crystal	symmetry	method	result	measured
In3PS2	Immm	r²SCAN	mass density 5.65 g cm⁻³; energy above the lowest-energy combination of other phases 117 meV/atom; atomization energy per atom 3.22 eV/atom; total density of states (TDOS) at E_F 0.25 per eV per atom	-
rock salt hafnium(III) nitride	Fm-3m	PBEsol	mass density 14.02 g cm⁻³; energy above the lowest-energy combination of other phases 19 meV/atom; total density of states (TDOS) at E_F 0.30 per eV per atom	density = 13.7 g/cm³ (cubic, approximate)
Al5Ni3Zr2	Cmc21	r²SCAN	mass density 5.43 g cm⁻³; energy above the lowest-energy combination of other phases 42 meV/atom; atomization energy per atom 4.97 eV/atom; total density of states (TDOS) at E_F 0.40 per eV per atom	-
BiRhLi	P4/nmm	r²SCAN	mass density 9.16 g cm⁻³; energy above the lowest-energy combination of other phases -41 meV/atom; atomization energy per atom 3.51 eV/atom; total density of states (TDOS) at E_F 0.51 per eV per atom	-
Ba8Sr23ScO32	P4/mmm	PBE0	mass density 5.30 g cm⁻³; energy above the lowest-energy combination of other phases 79 meV/atom	-
OsNb	Pm-3m	r²SCAN	mass density 14.71 g cm⁻³; energy above the lowest-energy combination of other phases 98 meV/atom; atomization energy per atom 7.43 eV/atom; total density of states (TDOS) at E_F 1.03 per eV per atom	-
HgSnBi2	I-42d	r2SCAN+rVV10	mass density 8.11 g cm⁻³; energy above the lowest-energy combination of other phases 145 meV/atom; atomization energy per atom 2.18 eV/atom; total density of states (TDOS) at E_F 0.14 per eV per atom	-
HfSc5N5	Cm	r²SCAN	mass density 5.69 g cm⁻³; energy above the lowest-energy combination of other phases 13 meV/atom; atomization energy per atom 6.57 eV/atom; total density of states (TDOS) at E_F 0.25 per eV per atom	-